At the LAK level, a freestanding sheet of Bi₄Sb₂Te₉ shows a theoretical band gap Eg of 1.1 eV.

According to DFT (PBEsol), the (100) surface of HfSiO4 (space group Pmn21) (6.0 Å film) has a theoretical band gap Eg of 4.0 eV. In experiments on bulk HfSiO4 (amorphous), the band gap is 6.0 eV.

At the HSE06@PBE level, tetragonal InAl₂P₃(100) surface (space group I4̄m2) (5.9 Å film) shows a theoretical band gap Eg of 1.1 eV.

According to r2SCAN meta-GGA, rhombohedral GaBP₂ (space group R3m) has a theoretical band gap Eg of 0.7 eV.